Computed values

compound & case & method & remark & in-plane optical dielectric constant (perpendicular to c) & electronic contribution-only relative permittivity ε$_{∞}$,33, 3 ∥ c \\
\hline
wurtzite GaN with 8.33% Ca and 4.17% Ta on the cation sublattice & 0 GPa, Ga$_{42}$Ca$_{4}$Ta$_{2}$N$_{48}$ quasirandom supercell, single configuration & PBEsol & the same calculation in r2SCAN+rVV10 missed its lab check & 6.10 & 6.29 \\
wurtzite AlN doped with 25% Nd on the cation sites & 0 GPa, Al$_{36}$Nd$_{12}$N$_{48}$ quasirandom supercell, single configuration & LDA & the same calculation in r2SCAN+rVV10 missed its lab check & 5.91 & 5.92 \\
Y-doped wurtzite Zn$_{0.67}$Mg$_{0.33}$O with Y on 12.5% of cation sites and charge-compensating vacancies on 6.25% of cation sites & 0 GPa, Zn$_{23}$Mg$_{16}$Y$_{6}$O$_{48}$ quasirandom supercell, single configuration & HSE06 & the same calculation in r2SCAN+rVV10 missed its lab check & 3.30 & 3.33 \\
wurtzite AlN with B on 8.33% of the cation sites & (0001) film at +3% biaxial strain, one quasi-random Al44B4N48 cell & LDA & the same calculation in r2SCAN+rVV10 missed its lab check & 4.63 & 4.77 \\
wurtzite Al0.67Sc0.33N with Ga on 16.7% of the cation sites & (0001) film at -2% biaxial strain, one quasi-random Al24Sc16Ga8N48 cell & LDA & the same calculation in r2SCAN+rVV10 missed its lab check & 5.52 & 5.77 \\
wz-AlN with La on 25% of all cation sites, added plane by plane to adjacent (0001) layers & Al$_{36}$La$_{12}$N$_{48}$ supercell, cell shape and volume relaxed to zero stress & r²SCAN+rVV10 & this method missed its lab check; the cell is held, and may deform if free & 6.80 & 5.63 \\
wurtzite AlN with B on 25% of the cation sites, with the dopants confined to every second basal plane & stress-free, Al36B12N48 cell & r2SCAN & the same calculation in r2SCAN+rVV10 missed its lab check & 4.41 & 4.50 \\
wurtzite AlN with Ga on 8.33% of the cation sites and Y on 8.33% of the cation sites & stress-free, one quasi-random Al40Ga4Y4N48 cell & HSE06 & the same calculation in r2SCAN+rVV10 missed its lab check & 4.45 & 4.58 \\
wurtzite GaN with 8.33% Ca and 8.33% Si on the cation sublattice & (0001) film, in-plane biaxial strain +2%, a single quasi-random Ga$_{40}$Ca$_{4}$Si$_{4}$N$_{48}$ configuration & r²SCAN+rVV10 & this method missed its lab check & 5.53 & 5.56 \\
wurtzite GaN doped with 4.17% Nd on the cation sites & 0 GPa, Ga$_{46}$Nd$_{2}$N$_{48}$ quasirandom supercell, single configuration & PBEsol & the same calculation in r2SCAN+rVV10 missed its lab check & 6.07 & 6.23 \\
wurtzite-type ZnO & (0001) film, ε$_{xx}$ = ε$_{yy}$ = +3% & r2SCAN & the same calculation in r2SCAN+rVV10 missed its lab check & 4.41 & 4.36 \\
wurtzite AlN with Ca on 33.3% of the cation sites and V on 16.7% of the cation sites & stress-free, one quasi-random Al24Ca16V8N48 cell & LDA & the same calculation in r2SCAN+rVV10 missed its lab check & 6.54 & 6.73 \\